First-principles data

crystal & space group & system & method & remark & result \\
\hline
cobalt monoselenide & - & ultrathin sheet & r²SCAN+rVV10 & - & cell length a 3.688 angstrom; avg. NN distance rNN 2.263 angstrom; distance between the outermost atomic planes 3.047 angstrom \\
CdHgSn2Se2 & Pccm & 1 + 1 superlattice & AM05 & doubtful & index of refraction at 589 nm 4.220 \\